Computed values

compound	symmetry	case	theory	remark	result
pristine (110) facet of Mo	-	ordered monolayer of the carboxylic acid C12H24O3 (R-COOH → RCOO* + ½ H2, R = 11-hydroxyundecyl)	BEEF-vdW on rev-vdW-DF2 geometries	not checked against measurements; a small difference, which magnifies errors; at one density or more, a carboxylate has bent over, and binds through its carbon too	reaction energy ΔE_r per molecule inserted into the monolayer (from 4.09 to 4.77 molecules/nm², negative if downhill) -2.7 eV
monoclinic HfO2	P21/c	Mg on Hf's site next to interstitial Cu, charge +1	r2SCAN meta-GGA	such values missed their lab check	O 1s binding energy shift relative to defect-free bulk in the initial-state approximation (single atom 3.0 Å from the defect centre) -0.16 eV; O 1s binding energy shift relative to defect-free bulk in the initial-state approximation (single atom 3.1 Å from the defect centre) -0.34 eV; O 1s binding energy shift relative to defect-free bulk in the initial-state approximation (single atom 3.7 Å from the defect centre) 0.33 eV; O 1s binding energy shift relative to defect-free bulk in the initial-state approximation (single atom 5.4 Å from the defect centre) 0.43 eV; O 1s binding energy shift relative to defect-free bulk in the initial-state approximation (single atom 5.7 Å from the defect centre) 0.40 eV
amorphous Zn2SiO4 with one added Ir atom	-	averaged over cells with only the lowest-energy site of each counted	DD-PBE0 on r²SCAN geometries	not checked against measurements; a learned potential made the glass	trap level E_t − E_v (3+/2+) 2.58 eV; trap level E_t − E_v (2+/+) 3.22 eV; trap level E_t − E_v (+/-) 4.37 eV
clean MgO(100) slab	-	Cl atom (bonded to Si, and to Mg of the surface; Cl-Si 2.29 Å, Cl-surface Mg 2.49 Å; one of 2 alike) of intact adsorbed SiHCl3, adsorption density 0.71 nm⁻²	r²SCAN on r²SCAN+rVV10 geometries	a bond of the surface opens	Cl Bader charge (ground state) -0.80 e; Bader charge of Cl with the core hole (hole charge included) -0.02 e; Bader electrons gained by the adsorbate upon core-hole creation (overestimates the charge transfer) 0.13